DFT results

Within PET-MAD-S 1.6 (machine-learned potential), ordered Si0.5Sn0.125Ge0.375 (P21/m, #11) is found to have an energy of mixing from SiSn and SiGe in the R-3m structure of 18.42 meV/atom.

Within GGA-PBE, ordered Si0.5Sn0.25Ge0.25 (P21/m, #11) (remark: doubtful: it includes the strain energy of another functional's geometry) is found to have an energy of mixing from SiSn and SiGe in the R-3m structure of 21.41 meV/atom.